First-principles data

r2SCAN gives tetragonal PtCu (P4/mmm) a heat of formation of -0.15 eV/atom. r2SCAN gives rhombohedral YHf6N9(0001) surface (R-3) a surface energy per unit area of 1.05 J/m². r2SCAN predicts that orthorhombic Cr2GeC (Cmcm) has a volumetric mass density of 6.51 g/cm3, a signed distance to the hull of all other phases (positive above) of 149 meV per atom, a cohesive energy of 4.51 eV/atom and a total density of states (TDOS) at EF of 0.42 per eV per atom. Experimentally, Cr2GeC (P63/mmc) has a density of 6.88 g/cm³. r2SCAN predicts that HfZrN2IBr (P21/m) has a bulk modulus B0 of 30 GPa.